Computed values

r2SCAN+rVV10 + SOC predicts that Cu atom adsorbed on the surface of a freestanding 1T-SnS2 monolayer (remark: depends on the cell's size; such values missed their lab check) has a (0/-1) level relative to the valence band maximum of 2.01 eV, a (0/-1) level's depth below the conduction band minimum of -0.06 eV and a (0/-1) transition level referenced to vacuum of -5.10 eV.